Within r²SCAN+rVV10, the SWSe/SeWS bilayer of Janus WSSe in the AbA BcB configuration (at -2% biaxial strain, sites lettered from the bottom, anions in capitals) (remark: not checked against measurements) is found to have a VBM at K relative to the vacuum level above of -5.955 eV, a layer-projected weight of the valence band maximum (VBM) on layer 1 from the bottom of 1 %, a layer-projected weight of the valence band maximum (VBM) on layer 2 from the bottom of 99 %, an E_C − E_vac,top at 0.53 of the Γ→K path of -4.284 eV, a wavefunction weight on layer 1 from the bottom at the conduction band edge E_c of 55 % and a wavefunction weight on layer 2 from the bottom at the conduction band edge E_c of 45 %. An H atom (of a hydroxyl; nearest O at 0.994 and 1.70 Å; its O has In at 2.24 Å (which has 3 O), In at 2.29 Å (5 O), In at 2.33 Å (7 O)) at interstitial H (charge -1; as a hydroxyl; nearest metals In at 2.6 Å, In at 2.6 Å, In at 2.6 Å, Ga at 2.8 Å and In at 2.9 Å) in amorphous InGaO_x (In/Ga = 2/1) was studied in HSE06 on r²SCAN geometries (remark: such values missed their lab check, which had only other elements; a learned potential made the glass; it may ionize in a larger cell; metals trap two of the electrons, and in HSE06 such forms are almost never as stable as charge +1), where its ²H NMR quadrupolar coupling parameter C_Q equals 0.209 MHz and its asymmetry parameter of the nuclear quadrupole interaction equals 0.04. Within DFT-r2SCAN, Ni diffusion by exchange with a vacancy in cubic cobalt disilicide [Fm-3m, cubic] (starting from Ni on Si's site and a vacancy of Si, whose lowest pair has Ni moved to Co's site) is found to have a net Bader charge of the Ni atom in the transition state of -0.22 e, a m_Ni at the TS of 0.02 μB, a relaxation volume at the saddle point of -6.0 Å³, a nearest nickel-silicon distance at the transition state of 2.33 Å and a nearest nickel-cobalt distance at the transition state of 2.54 Å. Substitutional C on the O site next to substitutional Si on the Al site in corundum (aluminum(III) oxide) (in its lowest form at each charge) was studied in DFT-HSE06 (remark: not checked against measurements), where its defect relaxation volume for q = 0 equals 2.7 Å³. Within PBEsol on HSE06 geometries, substitutional In on the Hf site next to the Li interstitial in monoclinic hafnium(IV) oxide (charge +1, spin 1/2, about C1 symmetry, nucleus: Li with 5 O at 1.84 to 2.13 Å, 1 In at 2.36 Å and 1 Hf at 2.62 Å, part of the defect, 6.38 Å from the atom with the most spin) is found to have a ⁷Li Fermi contact coupling A_iso of -0.22 MHz, an anisotropic ⁷Li hyperfine constant b (A∥ = a + 2b) of 0.25 MHz, an e²qQ/h for ⁷Li of -0.25 MHz and a Voronoi atomic spin population ρ of 0.000 electrons. Substitutional Fe on the In site in cubic diindium trioxide (S6-symmetric In site, charge +1, 4 unpaired electrons, no free-carrier scattering, 1e20 defects/cm³) was studied in HSE06 (partly with r²SCAN force constants) + T-matrix and Boltzmann transport (remark: the same calculation in r2SCAN missed its lab check on dopants that give free carriers; the defect's scattering is probably a little low; leaves out scattering by the defect's spin or reorientation; the change in the bonds probably reaches beyond the atoms calculated), where its LTC at 300 K with a 20 nm boundary MFP equals 3.50 W/m·K, its LTC at 300 K with a 100 nm boundary MFP equals 5.69 W/m·K and its LTC at 300 K with a 1000 nm boundary MFP equals 9.39 W/m·K. Within PBEsol ΔSCF on r²SCAN+rVV10 geometries, a surface Al atom (bonded to 3 N, and to F of the adsorbate; 0.2 Å below the adsorbate-free surface's top heavy atom; one of 2 alike) beside intact adsorbed hexafluoroacetylacetone (enol) on clean AlN(10-10) (coverage 1.08 per nm²) (remark: its lab check passed, but had no case like this; at best metastable, as a reacted form is lower) is found to have an Al 2p3/2 binding energy shift relative to the substrate peak of 0.76 eV. Within DFT-HSE06, C on P's site next to C on P's site in zinc-blende InP [F-43m] (in its lowest form at each charge) (remark: the pair may not be bound) is found to have an algebraically smallest eigenvalue of P_ij, the elastic dipole tensor, in the -2 charge state with E_F at the valence-band edge (positive if the crystal expands) of -19.8 eV, an intermediate principal value of the force dipole tensor (elastic dipole, positive for dilation of the crystal) in the -2 charge state, E_F at the valence band top of -18.2 eV and a highest principal component of the elastic dipole tensor, P_max (charge state -2, Fermi level at the valence band maximum, positive for expansion of the host) of -18.2 eV. Substitutional Cd on the Al site in tetragonal ordered AlSb0.5As0.5 [P-4m2, tetragonal] (an ordered alloy) was studied in DD-RSH-CAM, where its r_min(Cd–As), charge state q = 0 equals 2.61 Å, its cadmium displacement from the lattice site in the 0 charge state equals 0.13 Å, its r_min(Cd–As), charge state q = -1 equals 2.64 Å and its cadmium displacement from the lattice site in the -1 charge state equals 0.05 Å. Within PBEsol on r²SCAN+rVV10 geometries, a free-standing (111) film of 6 cation layers cut from monoclinic (P21/c) Hf0.5Zr0.5O2 (Hf and Zr in alternate planes, bare, doped with 1 Ti for Hf per 49 Å² cell, dopants in the middle layers) (remark: not checked against measurements) is found to have a solution energy relative to rutile TiO2 and monoclinic HfO2 of 0.263 eV per Ti and a magnitude of the dopant-induced change in the vacuum potential step across the slab of 0.20 eV. The ligand transfer Cl* + Ga(CH3)3 → CH3* + GaCl(CH3)2, which hands CH3 to a top Ni atom (originally bonded to 5 Cl) on (10-14) facet of NiCl2 (1.44 nm² cell) was studied in rev-vdW-DF2//r²SCAN+rVV10 (remark: not checked against measurements; its electronic state is in doubt; the product has a lower form), where its net reaction energy including product desorption, relative to the separated reactants equals 0.34 eV and its product desorption energy equals 0.18 eV. Substitutional Zr on the Si site next to a Si vacancy in low quartz (silicon(IV) oxide) (net spin 0 μB at charge -2 and 1 μB at charge -3, in a metastable form at charge -2) was studied in DFT-r2SCAN (remark: it has rearranged away from the named sites; the same atoms are lower as another defect; a lower electronic state was found; one charge is never the lowest (negative U); an unsure charge correction; one vibration describes it poorly; such barriers missed their lab check, and real ones can be far lower), where its classical barrier to electron trapping by the defect in charge state -2, from configuration-coordinate curves equals 0.09 eV. The etch step (*C)3CH + F(g) → (*C)3C• + HF(g) (F• taking H) on hydrogen-terminated diamond(111), one H atom per top C (0.88 nm² cell) was studied in r²SCAN+rVV10 (remark: not checked against measurements), where its net reaction energy including product desorption, relative to the separated reactants equals -1.61 eV, its ΔE from separated reactants to adsorbed products, prior to desorption equals -2.10 eV and its product desorption energy equals 0.49 eV. gaseous Ni(CO)3(CNMe) (name: tricarbonyl(methyl isocyanide)nickel) was studied in r²SCAN-D4//ωB97X-D3(BJ) (remark: not checked against measurements), where its VDE of the anion (dissociated into weakly bound fragments) equals 1.91 eV. Within transition-state theory on r²SCAN+rVV10 with PBEsol's prefactor, a single magnesium atom on the (111) face of palladium (remark: this method missed its lab check on barriers; the slab's magnetism may be an artefact) is found to have a Γ_hop per path in the easiest direction at 25 °C of 8.7e+10 s⁻¹. Within HSE06 on r²SCAN geometries, a Zn atom (bonded to 4 O; to 5 O without the defect; 3.69 Å from the defect) at interstitial H (charge -1; as H on metal; nearest metals Zn at 1.6 Å, Zn at 1.7 Å, In at 3.0 Å, Zn at 3.0 Å and In at 3.1 Å) in amorphous InZnO_x (In/Zn = 1/3) (remark: such values missed their lab check; a learned potential made the glass; the structure isn't a minimum in HSE06; usually not the lowest form at this charge) is found to have a zinc-67 quadrupolar coupling C_Q of 32.2 MHz. The step running along the [1-10] direction on the (110) facet of cubic iridium [Fm-3m, cubic] (unreconstructed, one layer high) was studied in RPBE on rescaled PBEsol geometries (remark: not checked against measurements; not converged with the slab's thickness or the k-mesh; the unreconstructed terrace may be unstable against steps; not resolved from the numerical error), where its step-step repulsion strength A (energy per length A/w² at step spacing w) equals 403 meV Å. the reaction Al(Me-amd)I2* → Al(Me-amd)I* + I* on Al/Cu-terminated η2-CuAl(001) (axes b < c < a) (Me-amd: N,N'-dimethylacetamidinate) was studied in RPBE//rev-vdW-DF2, where its energy barrier for the surface reaction from the adsorbed initial state equals 0.08 eV and its saddle-point energy with respect to the gaseous reactant equals -0.59 eV. Within LAK on r²SCAN geometries, an O atom (bonded to 1 In and 2 Ga; 2.89 Å from the defect) at an O vacancy (charge 0; the missing O was bonded to 2 Ga; nearest metals Ga at 1.6 Å, Ga at 1.7 Å, Ga at 2.6 Å, In at 3.3 Å and In at 3.5 Å) in amorphous InGaO_x (In/Ga = 1/2) (remark: such values missed their lab check; a learned potential made the glass) is found to have a ¹⁷O quadrupole coupling constant (C_Q) of 4.78 MHz. Within harmonic transition-state theory on RPBE//rev-vdW-DF2, HI* + O* → OH* + I* on Ni2Al3 (10-11), Al-terminated surface is found to have a log10 of the forward reaction rate per site in s⁻¹ at unit coverages and 200 °C of 10.0, a log10 of the forward reaction rate per site in s⁻¹ at unit coverages and 300 °C of 10.4, a log10 of the forward reaction rate per site in s⁻¹ at unit coverages and 400 °C of 10.6 and a log10 of the site-normalized backward rate constant in s⁻¹ at unit coverages, 300 °C of -2.2. Ta on Hf's site in HfZrO4 [Pc] (polar orthorhombic phase, Hf and Zr in alternate (001) planes, charge -2, spin 1/2, about C1 symmetry, nucleus: O with 2 Hf at 2.13 to 2.26 Å and 2 Zr at 2.15 to 2.25 Å, 3.7 Å from the atom with the most spin) was studied in DFT-HSE06 (remark: this charge is never the stable one), where its ¹⁷O principal hyperfine coupling constant (smallest in magnitude) equals -5.09 MHz, its principal component of A(¹⁷O) with the second-largest magnitude equals -5.21 MHz, its ¹⁷O principal hyperfine coupling constant (largest in magnitude) equals -9.48 MHz and its core-polarisation term of the isotropic ¹⁷O HFCC equals 0.79 MHz. Within RPBE on rescaled r²SCAN geometries, an excess chlorine atom in a-W2N (in one cell, at the most stable site, with nearby atoms W 2.54, W 2.56, W 2.63, N 2.79, N 2.82, W 3.00, W 3.13, W 3.17 Å away, without zero-point energy) (remark: not checked against measurements; the glass itself settled at a site, which makes this unsure; a cell of the glass isn't fully settled; a most stable site has a host atom moved to another place, and a lower one may have been missed; a learned potential made the glass) is found to have a solution energy per atom at the most stable site relative to Cl2 gas of 0.05 eV. Within rev-vdW-DF2//r²SCAN+rVV10, the etch reaction SrF2(s) + 2 HBr(g) → SrBr2(g) + 2 HF(g) of bulk SrF2 [Fm-3m] (remark: only r2SCAN+rVV10 has a lab check's verdict) is found to have a ΔE_overall per atom removed of 3.64 eV. An O atom (bonded to 1 In, 1 Ga and 1 Zn; 3.22 Å from the defect) at interstitial H (charge -1; as H on metal; nearest metals Ga at 1.6 Å, Ga at 2.7 Å, Zn at 2.7 Å, Zn at 3.0 Å and Zn at 3.3 Å) in amorphous phase of In-Ga-Zn-O with 1:2:1 cation stoichiometry was studied in LAK on r²SCAN geometries (remark: such values missed their lab check; a learned potential made the glass; usually not the lowest form at this charge; the sign means little, as η is near 1), where its ¹⁷O quadrupole coupling constant (C_Q) equals 4.85 MHz. The reaction AsH2C(CH3)3(g) → AsHC(CH3)3* + H* (dissociative adsorption; AsHC(CH3)3 goes to the Ga atom and H to the As atom) at two top atoms that face each other across a trough (bare Ga and bare As) on clean (110) face of GaAs (1.35 nm² cell) was studied in r²SCAN+rVV10 (remark: not checked against measurements), where its adsorption energy of the reactant before it reacts (negative values mean binding) equals -1.02 eV and its energy change on going from the separated reactants to the product equals -0.52 eV. The recoil ejection of W from the surface of clean W(110) + 7.1 O/nm² (kick along the outward normal to the W atom, which has 10 W-W and 2 W-O bonds to the surface and lies 1.15 Å below the highest atom, 0.85 nm² cell at 0 K) was studied in r²SCAN molecular dynamics (remark: this method missed its lab check on differences between elements' cohesive energies; the free atom's calculated spin isn't the real one's; it probably has to squeeze past another atom; from the kinematics of one elastic head-on hit from behind, so not a sputtering threshold), where its lowest helium-ion bombardment energy capable of producing the threshold recoil equals 162 eV, its lowest neon-ion bombardment energy capable of producing the threshold recoil equals 38.0 eV, its lowest argon-ion bombardment energy capable of producing the threshold recoil equals 23.1 eV, its lowest krypton-ion bombardment energy capable of producing the threshold recoil equals 15.7 eV, its lowest xenon-ion bombardment energy capable of producing the threshold recoil equals 13.9 eV and its lowest primary electron energy able to impart the threshold recoil equals 681 keV. Within r²SCAN+rVV10, a C atom (in C10H29N5Ta; bonded to 3 H and N; C-N 1.51 Å; one of 2 alike) of reacted Ta(NMe2)5 (split into C8H23N4Ta (on N and Si), H (on N) and C2H6N (on Si)) on bare β-Si3N4(0001) (coverage 0.67 per nm²) (remark: the surface is metastable, as it has a lower form; other products may be lower) is found to have a shortest C–H bond of 1.08 Å, a d_max(C–H) of 1.09 Å and a height along the surface normal, measured from the adsorbate-free slab's topmost heavy atom of 1.6 Å. Within PBEsol at r²SCAN's lattice, the H interstitial next to the H interstitial in B3 aluminium arsenide (charge 0, nearly D2d symmetry, local vibrational mode: the highest of 3, mainly a stretch of H-H) is found to have a harmonic mode frequency ω (64-site supercell, Brillouin zone sampled at one point) of 3631 1/cm. An ordered monolayer of the carboxylic acid C8H8O2 (R-COOH → RCOO* + H*, R = benzyl, H* on a surface anion) on pristine m-WO3(001) (3.69 molecules per nm², 2 per cell) was studied in optB88-vdW on rev-vdW-DF2 geometries (remark: this kind of calculation missed its lab check; such changes were mostly too negative; protons moved, so the layer isn't quite the equation's product), where its coating-induced work function change Δφ from the vacuum level shift under flat-band conditions equals -2.09 eV. Pca2₁ Hf0.5Zr0.5O2 with 6.25% Mg on cation sites, compensated by vacancies on 3.12% of O sites (clamped to the polar phase's (111) plane at -2% biaxial strain, in its own lowest orientation, one quasi-random Hf15Zr15Mg2O62 cell) was studied in HSE06 on r²SCAN+rVV10 geometries (remark: not checked against measurements), where its film energy relative to the polar orthorhombic phase (Pca2_1) film equals 0.0 meV per formula unit. Hf on In's site in wurtzite InN [P63mc] (charge +1) was studied in DFT-HSE06, where its smallest eigenvalue of the on-site force-constant matrix of Hf equals 24.7 eV/Å², its on-site force constant of Hf along the intermediate principal axis equals 26.8 eV/Å² and its on-site IFC of Hf (stiffest axis) equals 26.8 eV/Å². Within LAK on r²SCAN geometries, a Zn atom (neighbours O at 1.92, 1.94 and 1.97 Å; nearest metal Zn at 2.75 Å; 1.89 Å from the defect) at an O vacancy with one H 2.7 Å away (charge 0; as H on metal; the missing O was bonded to 1 In and 3 Zn; the metals nearest to the vacant site are Zn at 1.8 Å, Zn at 1.9 Å, Zn at 1.9 Å, In at 2.6 Å and In at 2.9 Å) in amorphous InZnO_x (In/Zn = 1/2) (remark: not checked against measurements; a learned potential made the glass; it may ionize in a larger cell; the isotropic part lacks core polarization; this form is never the stable one in HSE06) is found to have an A_iso(⁶⁷Zn) of 110 MHz, a ⁶⁷Zn hyperfine tensor eigenvalue closest to zero of 99.0 MHz, an intermediate-magnitude principal component of the zinc-67 hyperfine interaction of 101 MHz and a ⁶⁷Zn hyperfine coupling A_zz (largest-magnitude principal value) of 130 MHz.